[HSE06] KNaZnCdBiSb in P3m1, no. 156: density of states within about 0.2 eV of the Fermi level = 0.029 states/eV per atom
[v2-sregTM] Ti6IrPd in Pm-3: density of states within about 0.2 eV of the Fermi level = 1.407 states/eV per atom
[r2SCAN+rVV10] ZrTaSnS6 in Cm, no. 8: density of states within about 0.2 eV of the Fermi level = 0.242 states/eV per atom, shear modulus (Hill average) = 25.45 GPa, Young's modulus (Hill average) = 62.26 GPa, Poisson's ratio (Hill average) = 0.223
[MVS] Eu in P63/mmc: density of states within about 0.2 eV of the Fermi level = 1.063 states/eV per atom, mean Fermi velocity = 3.127 10⁵ m/s, spin polarisation near the Fermi level = 44.59 %, largest spin moment on one atom = 6.953 μB [observed: Eu (Im-3m): ordered moment 5.9 μB (for Eu, average atomic moment, neutron diffraction)]
[PBEsol] W3As4 in I4/mmm, no. 139, on the lattice of W3Si4: density of states within about 0.2 eV of the Fermi level = 0.476 states/eV per atom
[PBEsol] KHfS2 in R-3m, no. 166: density of states within about 0.2 eV of the Fermi level = 0.356 states/eV per atom, mean Fermi velocity = 5.852 10⁵ m/s, shear modulus (Hill average) = 40.50 GPa, Young's modulus (Hill average) = 100.5 GPa, elastic constant C11 = 126.2 GPa, elastic constant C12 = 31.36 GPa
[PBEsol] La2AsBi in P4/mmm, no. 123: density of states within about 0.2 eV of the Fermi level = 0.116 states/eV per atom, shear modulus (Hill average) = 34.48 GPa, Young's modulus (Hill average) = 86.99 GPa, elastic constant C11 = 104.4 GPa, elastic constant C12 = 60.93 GPa, elastic constant C13 = 16.55 GPa
[PBEsol] Ti7Bi in I4/mmm, +3% biaxial strain in the (110) plane, other dimensions held (remark: doubtful: the average over energy may be far from the value at the Fermi level itself, and can even change the other way): density of states within about 0.2 eV of the Fermi level = 1.376 states/eV per atom
[LDA] HfIrSi in P-62m, no. 189, on the lattice of TiIrSi: density of states within about 0.2 eV of the Fermi level = 0.462 states/eV per atom
[r2SCAN-L] FeAu5 in C2/m, no. 12: density of states within about 0.2 eV of the Fermi level = 0.508 states/eV per atom, spin polarisation near the Fermi level = -45.46 %, largest spin moment on one atom = 3.067 μB
[vdW-DF3-opt2] CoSn2 in I4/mcm, no. 140, -2.25% uniaxial strain along [001], other dimensions held: density of states within about 0.2 eV of the Fermi level = 0.465 states/eV per atom
[LDA] IrCuZnGa in I-4m2: density of states within about 0.2 eV of the Fermi level = 0.317 states/eV per atom, mean Fermi velocity = 7.151 10⁵ m/s
[r2SCAN+SOC] Y3O in P6322: density of states within about 0.2 eV of the Fermi level = 1.170 states/eV per atom
[HSE06] Cr2Cu5Ni in I4/mmm, on the lattice of Cr2Co5Ni: density of states within about 0.2 eV of the Fermi level = 0.180 states/eV per atom, spin polarisation near the Fermi level = 50.12 %, largest spin moment on one atom = 3.627 μB
[HISS] TiC in P-6m2, no. 187: density of states within about 0.2 eV of the Fermi level = 0.104 states/eV per atom
[HSE06] WRu4 in I4/m, no. 87, on the lattice of WAl4: density of states within about 0.2 eV of the Fermi level = 0.819 states/eV per atom, elastic constant C11 = 208.3 GPa, elastic constant C12 = -11.78 GPa, elastic constant C13 = 217.6 GPa, elastic constant C33 = 337.1 GPa, elastic constant C44 = 149.0 GPa